Computed values

- Bi₂Br₉Cs₂K (P-3m1, No. 164): r2SCAN+rVV10 net magnetization 0.00 μ_B/atom
- W (Pm-3n), dilute Ga solute: r²SCAN solution energy of Ga on the W site 0.51 eV, enthalpy of solution of Ga substituting for W at the solubility limit 0.62 eV, volume change per Ga atom substituting for W -2.8 Å³
- (201)-oriented BaF₆Mg₂ surface (Pnma, No. 62): r²SCAN surface energy σ 0.62 J m⁻²
- Mg₂As₂O₇ (magnesium pyroarsenate) (C2, No. 5): HSE06 calculated minimum direct band gap 5.52 eV, calculated SOC-corrected band gap 5.52 eV